zinc-blende AsGa (F-43m, cubic), vacancy–N complex (V_As–N_As), charge +3
functional: r²SCAN
remark: such values missed their lab check; one k-point can split like atoms by about 0.3 eV
initial-state As 3d binding-energy shift from the perfect crystal (mean over 2 atoms 3.4 Å from the defect's centre): 0.80 eV
initial-state As 3d binding-energy shift from the perfect crystal (mean over 2 atoms 4.4 Å from the defect's centre): 0.55 eV
initial-state As 3d binding-energy shift from the perfect crystal (mean over 4 atoms 5.2 Å from the defect's centre): 0.48 eV
initial-state As 3d binding-energy shift from the perfect crystal (one atom 5.9 Å from the defect's centre): 0.45 eV